Simulation summary

Within rev-vdW-DF2//r2SCAN+rVV10, the reaction O-[C3H9Si]* + MoCp2H2 → O-MoH(C5H5)2* + [C3H9Si]H (MoCp2H2 = bis(cyclopentadienyl)dihydridomolybdenum) at a full inhibitor layer of (dimethylamino)trimethylsilane (bound by SiMe3(NMe2) + H* → SiC3H9* + C2H7N; 2.7 per nm²) on amorphous Al2O3 with 7.2 OH per nm² (1.11 nm² cell) (remark: not checked against measurements; from a constrained structure, not a true saddle; one patch of a glass that a learned potential made; the slab has a lower form) is found to have a transition-state energy referenced to the reactants at infinite separation of 2.98 eV and an activation energy from the adsorbed state of 3.57 eV.
Within r2SCAN+rVV10, the reaction O-H* + AlCl3 → O-AlCl2* + HCl on a-SiO2 (4.1 OH/nm²) (surface cell area 1.45 nm²) (remark: this method missed its lab check on barriers; one patch of a glass that a learned potential made; the slab has a lower form) is found to have a transition-state energy referenced to the reactants at infinite separation of -1.20 eV.
Within PBE0-D3(BJ) on r2SCAN+rVV10 geometries, the reaction Si-H + H2O → Si-OH + H2 of one molecule with one Si-H bond in amorphous SiN:H network in which H makes up 20% of the atoms (Si44N62H26 cell) (for one representative 1.48 Å bond, attacked Si with Si–H 1.48 Å and Si–N 1.73, 1.74 and 1.81 Å, leaving H bonded to 1 Si) (remark: barely checked against measurements; the glass is a bond-switching model; probably about 0.2 eV too low, to judge by coupled cluster on molecules) is found to have a relative TS energy ΔE_TS (w.r.t. the gas-phase reactant and guest-free glass) of 1.69 eV and a reaction barrier measured from the molecule's most stable state beside the bond of 2.33 eV.
Within rev-vdW-DF2 on r2SCAN+rVV10 geometries, the reaction Si-N + H2S → Si-SH + H-N of one molecule with one Si-N bond in hydrogenated amorphous silicon carbonitride (SiCN:H) with 39% H (modelled as Si36N22C28H54) (lowest found in a search over such bonds) (remark: barely checked against measurements; the glass is a bond-switching model; probably about 0.2 eV too low, to judge by coupled cluster on molecules; not counting bonds whose product is barely a minimum; the attacked bond doesn't fully break; a higher saddle may lie on the way) is found to have a relative TS energy ΔE_TS (w.r.t. the gas-phase reactant and guest-free glass) of 0.11 eV.
Within optB88-vdW//r2SCAN+rVV10, the reaction RuCpEt(CO)2 → C9H9O2Ru* + H* (by C-H scission; RuCpEt(CO)2 = dicarbonyl(cyclopentadienyl)(ethyl)ruthenium) at a full inhibitor layer of acetic acid (bound by AcOH → C2H3O2* + ½ H2; 7.6 per nm²) on bare Ru(0001) surface (surface cell area 1.57 nm²) (remark: not checked against measurements; from a constrained structure, not a true saddle; the inhibitors move aside, over an unknown barrier) is found to have a transition-state energy referenced to the reactants at infinite separation of 3.33 eV, an activation energy from the adsorbed state of 3.93 eV and a ΔE_TS, inhibited minus uninhibited surface, each at its best site of 5.56 eV.
The reaction HfCl4 → HfCl3* + Cl* at a full inhibitor layer of aniline (bound by aniline → C6H6N* + ½ H2; 2.6 per nm²) on bare Mo(110) surface (surface cell area 1.54 nm²) was studied in r2SCAN+rVV10 (remark: not checked against measurements; an unconfirmed saddle; the inhibitors move aside, over an unknown barrier), where its transition-state energy referenced to the reactants at infinite separation equals 0.38 eV, its activation energy from the adsorbed state equals 1.09 eV and its ΔE_TS, inhibited minus uninhibited surface, each at its best site equals 3.56 eV.
The reaction O-H* + Hf(NMe2)4 → O-Hf(NMe2)3* + HNMe2 (with further changes of bonds; Hf(NMe2)4 = tetrakis(dimethylamido)hafnium) on amorphous Si2N2O with 1.7 NH2, 3.4 OH and 3.4 NH per nm² (1.18 nm² cell) was studied in HSE06-D3(BJ)//r2SCAN+rVV10 (remark: r2SCAN+rVV10 missed its lab check on barriers; its edge-sharing tetrahedra may be unusually reactive; one patch of a glass that a learned potential made; the slab has a lower form), where its transition-state energy referenced to the reactants at infinite separation equals -1.45 eV and its greatest barrier out of a local minimum on the reaction path equals 0.23 eV.
Within ωB97M-V//r2SCAN+rVV10, the reaction O-H* + HfCp2Cl2 → O-Hf(C5H5)Cl2* + CpH (HfCp2Cl2 = dichlorobis(cyclopentadienyl)hafnium) at a full inhibitor layer of bis(dimethylamino)dimethylsilane (bound by SiMe2(NMe2)2 + H* → SiC4H12N* + C2H7N; 1.7 per nm²) on a-HfO2 (6.7 OH/nm²) (surface cell area 1.19 nm²) (remark: not checked against measurements; from a constrained structure, not a true saddle; one patch of a glass that a learned potential made) is found to have a transition-state energy referenced to the reactants at infinite separation of 1.59 eV, an activation energy from the adsorbed state of 2.38 eV and a ΔE_TS, inhibited minus uninhibited surface, each at its best site of 2.25 eV.
The reaction Si-O + HBr → Si-Br + H-O of one molecule with one Si-O bond in porous organosilicate glass (SiCOH) with two methyl groups to three Si (modelled as Si27C18O45H54) (at one 1.63 Å bond picked for a low product, with the attacked Si bonded to 3 O and 1 C, and the leaving O to 2 Si at an angle of 151° to the bond) was studied in PBE0-D3(BJ) on r2SCAN+rVV10 geometries (remark: barely checked against measurements; the glass is a bond-switching model; probably about 0.2 eV too low, to judge by coupled cluster on molecules), where its relative TS energy ΔE_TS (w.r.t. the gas-phase reactant and guest-free glass) equals 0.82 eV and its reaction barrier measured from the molecule's most stable state beside the bond equals 1.20 eV.
Within rev-vdW-DF2//r2SCAN+rVV10, the reaction Ru(chd)(CO)3 → Ru(chd)(CO)2* + CO (Ru(chd)(CO)3 = tricarbonyl(1,3-cyclohexadiene)ruthenium) at a full inhibitor layer of acetylacetone (enol) (bound by Hacac + NH2* → C5H7O2* + NH3; 3.4 per nm²) on amorphous Si3N4 surface with 4.3 NH2 nm⁻² and 4.3 NH nm⁻² (surface cell area 1.16 nm²) (remark: not checked against measurements; from a constrained structure, not a true saddle; its edge-sharing tetrahedra may be unusually reactive; one patch of a glass that a learned potential made; the slab has a lower form) is found to have a transition-state energy referenced to the reactants at infinite separation of 5.14 eV, an activation energy from the adsorbed state of 5.69 eV and a ΔE_TS, inhibited minus uninhibited surface, each at its best site of 4.26 eV.
Within r2SCAN+rVV10, the reaction MoCl5 → MoCl4* + Cl* at a full inhibitor layer of (dimethylamino)trimethylsilane (bound by SiMe3(NMe2) → SiC5H14N* + ½ H2; 2.0 per nm²) on bare Co(0001) surface (surface cell area 1.47 nm²) (remark: not checked against measurements; an unconfirmed saddle; the inhibitors move aside, over an unknown barrier) is found to have a transition-state energy referenced to the reactants at infinite separation of -4.29 eV and an activation energy from the adsorbed state of 0.36 eV.
The reaction BuCHCH2 → C6H11* + H* (by C-H scission, on the surface's metal atoms; BuCHCH2 = 1-hexene) on clean TiN(100) (surface cell area 1.16 nm²) was studied in RPBE//r2SCAN+rVV10 (remark: r2SCAN+rVV10 missed its lab check on barriers), where its transition-state energy referenced to the reactants at infinite separation equals 1.91 eV.
Within r2SCAN+rVV10, the reaction Ru(tmm)(CO)3 → Ru(tmm)(CO)2* + CO* (Ru(tmm)(CO)3 = tricarbonyl(trimethylenemethane)ruthenium) at a full inhibitor layer of 3-hexyne (bound by hexyne → C6H9* + H*; 2.6 per nm²), less one molecule per cell, on bare (001) face of TiSi2 in the C54 structure (Strukturbericht notation) (surface cell area 1.57 nm²) (remark: not checked against measurements; the slab has a lower form) is found to have a transition-state energy referenced to the reactants at infinite separation of -1.14 eV and a ΔE_TS, inhibited minus uninhibited surface, each at its best site of 1.25 eV.
The reaction Si-CH3 + NH3 → Si-NH2 + CH4 of one molecule with one Si-CH3 bond in Si30C10O55H30 supercell representing OSG (SiCOH) with 1 terminal methyl per 3 Si (lowest located in a site search for this bond type) was studied in rev-vdW-DF2 on r2SCAN+rVV10 geometries (remark: barely checked against measurements; the glass is a bond-switching model; probably about 0.2 eV too low, to judge by coupled cluster on molecules), where its relative TS energy ΔE_TS (w.r.t. the gas-phase reactant and guest-free glass) equals 1.88 eV.
The reaction [C4H9S]* + Ru(tmm)(CO)3 → [C4H9S]Ru(tmm)(CO)2* + CO (Ru(tmm)(CO)3 = tricarbonyl(trimethylenemethane)ruthenium) at a full inhibitor layer of butanethiol (bound by BuSH + OH* → C4H9S* + H2O; 2.7 per nm²), less one molecule per cell, on a-TiO2 (4.1 OH/nm²) (surface cell area 1.46 nm²) was studied in HSE06-D3(BJ)//r2SCAN+rVV10 (remark: not checked against measurements; from a constrained structure, not a true saddle; one patch of a glass that a learned potential made), where its transition-state energy referenced to the reactants at infinite separation equals 0.35 eV and its activation energy from the adsorbed state equals 1.04 eV.
The reaction [S]* + TaCl5 → Cl* + [S]TaCl4* at a full inhibitor layer of butanethiol (bound by BuSH → C4H9* + S* + ½ H2; 2.7 per nm²) on bare W(110) surface (surface cell area 1.48 nm²) was studied in rev-vdW-DF2//r2SCAN+rVV10 (remark: not checked against measurements; an unconfirmed saddle), where its transition-state energy referenced to the reactants at infinite separation equals 0.22 eV and its activation energy from the adsorbed state equals 0.98 eV.
Within PBE0-D3(BJ) on r2SCAN+rVV10 geometries, the reaction Si-C + HF → Si-F + H-C of one molecule with one Si-C bond in H-containing amorphous SiOCN (11 at.% H, simulated as Si40O40N18C10H14) (site-averaged over 3 representative bonds) (remark: barely checked against measurements; the glass is a bond-switching model; probably about 0.2 eV too low, to judge by coupled cluster on molecules) is found to have a relative TS energy ΔE_TS (w.r.t. the gas-phase reactant and guest-free glass) of 1.65 eV and a reaction barrier measured from the molecule's most stable state beside the bond of 1.57 eV.
The reaction [C8H20NSi]* + HfCp(NMe2)3 → NMe2* + [C8H20NSi]Hf(C5H5)(NMe2)2* (HfCp(NMe2)3 = (cyclopentadienyl)tris(dimethylamido)hafnium) at a full inhibitor layer of butyl(dimethylamino)dimethylsilane (bound by SiMe2(nBu)(NMe2) → SiC8H20N* + ½ H2; 1.3 per nm²), less one molecule per cell, on bare Cu(111) surface (surface cell area 1.48 nm²) was studied in rev-vdW-DF2//r2SCAN+rVV10 (remark: not checked against measurements; from a constrained structure, not a true saddle), where its transition-state energy referenced to the reactants at infinite separation equals 1.71 eV and its activation energy from the adsorbed state equals 2.77 eV.
Within HSE06-D3(BJ)//r2SCAN+rVV10, the reaction PH3(g) → PH2* + H* (dissociative adsorption; PH2 goes to the Si atom and H to the Ga atom) at the two atoms of one dimer (bare Si and bare Ga) on clean silicon (001) surface with a 2×1 reconstruction (2.36 nm² supercell) (remark: r2SCAN+rVV10 missed its lab check on barriers) is found to have an apparent barrier referenced to separated reactants of -0.04 eV and a reverse activation energy of 1.44 eV.
Within r2SCAN+rVV10, the reaction Si-C + HF → Si-F + H-C of one molecule with one Si-C bond in SiCO glass without hydrogen (carbon content 9 at.%, represented by Si42C10O64) (single typical site, bond length 1.89 Å, target Si coordination: 2 O and 2 C, leaving C coordination: 4 Si, angles to the bond at C: 82°, 112°, 120°) (remark: barely checked against measurements; the glass is a bond-switching model; probably about 0.2 eV too low, to judge by coupled cluster on molecules) is found to have a relative TS energy ΔE_TS (w.r.t. the gas-phase reactant and guest-free glass) of 1.87 eV and a reaction barrier measured from the molecule's most stable state beside the bond of 2.21 eV.
Within optB88-vdW//r2SCAN+rVV10, the reaction MoCl5 → MoCl4* + Cl* at a full inhibitor layer of butanethiol (bound by BuSH + OH* → C4H9S* + H2O; 4.1 per nm²) on native oxide of tungsten, modeled as amorphous WO3 with 4.1 OH per nm² (surface cell area 1.46 nm²) (remark: not checked against measurements; from a constrained structure, not a true saddle; one patch of a glass that a learned potential made) is found to have a transition-state energy referenced to the reactants at infinite separation of -0.92 eV and a ΔE_TS, inhibited minus uninhibited surface, each at its best site of -0.11 eV.
Within HSE06-D3(BJ)//r2SCAN+rVV10 with a ωB97M-V cluster correction, the reaction Cl(g) + H* → HCl(g) (abstraction by a radical) at a surface Si atom at a step's edge on H-covered Si(001)-2×1 with unrebonded SB steps (4.73 nm² cell) (remark: r2SCAN+rVV10 missed its lab check on barriers; a barrierless path may exist; other bonds change too) is found to have an apparent barrier referenced to separated reactants of -0.54 eV and a reverse barrier from the adsorbed products of 0.65 eV.
The reaction Si-O + H2O → Si-OH + H-O of one molecule with one Si-O bond in amorphous phase of HfSiO4 (attack on Si bonded to 4 O, cleaving one typical 1.62 Å bond to O that bridges 2 Si at 133°) was studied in PBE0-D3(BJ) on r2SCAN+rVV10 geometries (remark: barely checked against measurements; a learned potential made the glass; probably about 0.2 eV too low, to judge by coupled cluster on molecules; the search is unsure in glasses with a metal), where its relative TS energy ΔE_TS (w.r.t. the gas-phase reactant and guest-free glass) equals 1.49 eV and its reaction barrier measured from the molecule's most stable state beside the bond equals 1.86 eV.
The reaction Si-H + HF → Si-F + H2 of one molecule with one Si-H bond in a-SiCN:H with 21 at.% H (modeled as Si46N32C26H28) (one site selected for low final-state energy, d(Si–H) = 1.48 Å, attacked Si with 1 H and 3 N neighbors, leaving H with 1 Si) was studied in r2SCAN on r2SCAN+rVV10 geometries (remark: barely checked against measurements; the glass is a bond-switching model; this glass's gap and easiest reactions may be those of defects; probably about 0.2 eV too low, to judge by coupled cluster on molecules), where its relative TS energy ΔE_TS (w.r.t. the gas-phase reactant and guest-free glass) equals 1.35 eV and its reaction barrier measured from the molecule's most stable state beside the bond equals 1.68 eV.
The reaction O-H* + HfCl4 → O-HfCl3* + HCl on wz-CoO(0001) with 5.7 bridging OH nm⁻², as a model of the native oxide on cobalt (surface cell area 1.40 nm²) was studied in rev-vdW-DF2//r2SCAN+rVV10 (remark: r2SCAN+rVV10 missed its lab check on barriers; other bonds change too; the products lie above the transition state; the saddle covers only an earlier part of the step; the saddle covers only part of the step; this method nearly closes the oxide's gap), where its transition-state energy referenced to the reactants at infinite separation equals -2.06 eV.
The reaction B-N + H2 → B-H + H-N of one molecule with one B-N bond in amorphous sp²-bonded BN (lowest found in a search over such bonds) was studied in r2SCAN on r2SCAN+rVV10 geometries (remark: barely checked against measurements; the glass is a bond-switching model; probably about 0.2 eV too low, to judge by coupled cluster on molecules; the H passes by way of another atom), where its relative TS energy ΔE_TS (w.r.t. the gas-phase reactant and guest-free glass) equals 0.30 eV.
Within optB88-vdW//r2SCAN+rVV10, the reaction O-H* + Ru(tmm)(CO)3 → O-Ru(CO)3(tmm·H)* (Ru(tmm)(CO)3 = tricarbonyl(trimethylenemethane)ruthenium) at a full inhibitor layer of (dimethylamino)trimethylsilane (bound by SiMe3(NMe2) + H* → SiC3H9* + C2H7N; 3.9 per nm²) on a-Ta2O5 (4.7 OH/nm²) (surface cell area 1.27 nm²) (remark: not checked against measurements; a structure isn't fully relaxed; from a constrained structure, not a true saddle; one patch of a glass that a learned potential made; the slab has a lower form) is found to have a transition-state energy referenced to the reactants at infinite separation of 5.51 eV, an activation energy from the adsorbed state of 6.23 eV and a ΔE_TS, inhibited minus uninhibited surface, each at its best site of 5.44 eV.
Within rev-vdW-DF2//r2SCAN+rVV10, the reaction O-H* + MoO2Br2 → O-MoO2Br* + HBr on hydroxylated m-ZrO2(-111) slab carrying 4.5 bridging OH per nm² (surface cell area 1.33 nm²) (remark: r2SCAN+rVV10 missed its lab check on barriers) is found to have a transition-state energy referenced to the reactants at infinite separation of -1.70 eV.
The reaction B-O + HCl → B-Cl + H-O of one molecule with one B-O bond in B- and P-doped silica glass with B:P:Si = 3:2:14 (simulated as Si28B6P4O75) (for cleavage of an individual 1.37 Å B–O bond chosen for a low-lying transition state, target B bearing 3 O, departing O shared by 1 B and 1 Si, bridging angle 118°) was studied in r2SCAN+rVV10 (remark: barely checked against measurements; the glass is a bond-switching model; probably about 0.2 eV too low, to judge by coupled cluster on molecules; the attacked bond doesn't fully break), where its relative TS energy ΔE_TS (w.r.t. the gas-phase reactant and guest-free glass) equals 0.73 eV and its reaction barrier measured from the molecule's most stable state beside the bond equals 1.32 eV.